| crystal | symmetry | system | theory | calculated smallest direct gap [eV] |
|---|---|---|---|---|
| sodium titanium fluoride (Na2TiF6) | No. 189 | on the lattice of Na2ZrF6 | BLYP | 3.503 |
| lutetium yttrium gallium nitride (Lu2Y2GaN5) | No. 166 | - | r2SCAN+D3(BJ) | 1.454 |
| YHf2NbO8 | I-4 | - | TPSSh | 4.586 |
| yttrium gallium fluoride (YGaF6) | No. 225 | - | RS-DDH | 12.08 |